Calculated properties

Formula & Space group & Method & Volume [Å³ per atom] \\
\hline
Hf₅BN₄ & I4/m, no. 87 & DFT-PBEsol & 11.8 \\